1. Nb6MnRh (Pm-3), (211) surface, ending in 2 Nb over Nb2MnRh: DFT-r2SCAN Mn magnetic moment (topmost sites, within atomic spheres) 3.95 μ_B
2. Ag2NiO2 (silver nickel oxide) (C2/m), (110) facet, O-terminated, with Ag beneath: DFT-r2SCAN Ni magnetic moment (topmost sites, within atomic spheres) 0.81 μ_B
3. MnVO4 (manganese vanadium oxide) (Imma), (001) facet, terminated by 2 O, with V beneath: r2SCAN+U Mn magnetic moment (topmost sites, within atomic spheres) 3.26 μ_B
4. Mn-V-Al compound Mn2VAl (Fm-3m), (111) facet, terminated by a half-occupied layer of V, with Mn beneath: DFT-r2SCAN V magnetic moment (topmost sites, within atomic spheres) 2.39 μ_B, Mn magnetic moment (topmost sites, within atomic spheres) 3.65 μ_B